Calculated properties

We ran r²SCAN on In2AlN3 [Cmc21] and found that its energy of formation is -0.60 eV per atom. When hexagonal Os(0001) grown on monoclinic SrSiO<sub>3</sub>(10-1) is calculated with r2SCAN+rVV10 (remark: this method failed a lab check: work of separation), the work of separation is 0.942 J/m². We ran HSE06 with r2SCAN's spin-orbit shift on the HfSSe/W<sub>0.75</sub>Mo<sub>0.25</sub>Te<sub>2</sub> vdW heterojunction (remark: unreliable, as it has next to no gap) and found that its calculated lower sheet's gap is 1.22 eV and its calculated upper sheet's gap is 1.41 eV. When tetragonal Cu<sub>2</sub>CdSiTe<sub>4</sub>(110)/trigonal SiO<sub>2</sub>(01-11) is calculated with r2SCAN+rVV10 with HSE06 band edges, the valence offset (film less substrate) is 5.32 eV. We ran a dielectric-dependent hybrid + SOC on a β-Ga<sub>1.75</sub>In<sub>0.25</sub>O<sub>3</sub>/β-Al<sub>0.75</sub>In<sub>0.5</sub>Ga<sub>0.75</sub>O<sub>3</sub> heterostructure grown on β-Al<sub>0.75</sub>In<sub>0.5</sub>Ga<sub>0.75</sub>O<sub>3</sub>(001) (remark: this method failed a lab check: barrier for holes) and found that its hole barrier from the first layer into the second is -0.0602 eV. We ran r2SCAN+rVV10 on P4/n SrBr2(001) on Fd-3m Si(100), fit 2 and found that its work of separation is 0.599 J/m², its shortest distance across is 2.34 Å and its interface dipole is -1.39 eV. We ran HSE06 + SOC on Al0.1875Ga0.8125N/In0.125Ga0.875N on Al0.1875Ga0.8125N(10−10) (remark: this method failed a lab check: barrier for holes) and found that its hole barrier from the first layer into the second is -0.283 eV. When cubic GaSb(110) grown on cubic NaBr(100) is calculated with r2SCAN+rVV10, the work of separation is 0.216 J/m², the shortest distance across is 3.18 Å and the interface dipole is 0.397 eV. When P4/nmm BiOCl(001) on F-43m InAs(100) is calculated with r2SCAN+rVV10 with HSE06 band edges, the valence offset (film less substrate) is -3.63 eV and the conduction offset (film less substrate) is -0.555 eV. When tetragonal W<sub>2</sub>B(211) grown on cubic TiN(100) is calculated with r2SCAN+rVV10, the work of separation is 2.62 J/m², the shortest distance across is 1.52 Å and the contact potential is 1.99 eV. When cubic Al(100)/tetragonal Bi<sub>2</sub>OS<sub>2</sub>(001) is calculated with r2SCAN+rVV10 with HSE06 band edges (remark: this method failed a lab check: a barrier's change between two metals on one substrate), the hole barrier is 1.66 eV. We ran r²SCAN on Al<sub>9</sub>Ga<sub>2</sub>La<sub>3</sub> [Immm] and found that its density is 4.52 g/cm³, its energy above competing phases is 48 meV/atom, its cohesive energy is 3.98 eV/atom and its states at Fermi level is 0.27 per eV per atom.